With r²SCAN, we obtain for trigonal MgZn4S5 (No. 156) (at 300 kelvin) a lattice thermal conductivity of 20 W/(m K), an isotopically pure lattice thermal conductivity of 21 W/(m K), a lattice thermal conductivity in 100 nm grains of 7.3 W/(m K), a lattice thermal diffusivity of 11 mm²/s, an isochoric heat capacity of 1.84 MJ/(m³ K) and a heat capacity weighted anharmonic linewidth percent of frequency of 1.7. With r2SCAN+rVV10, we obtain for tetragonal Al2BiSb (No. 122) (at 300 kelvin) a frequency below which heat is carried in 100 nm grains (50%) of 56 cm-1 and a frequency below which heat is carried in 100 nm grains (90%) of 111 cm-1.